Calculated properties

Crystal; Space group; Theory; Remark; Electronic permittivity; Refractive index; Birefringence; Reflectance below the gap; Electronic polarisability [Å³ per formula unit]; Highest polar longitudinal frequency [cm-1]
K2MgB4N4H20; I41/a; DFT-r2SCAN; has imaginary modes; 2.37; 1.54; 0.004; 0.045; 22.8; 3499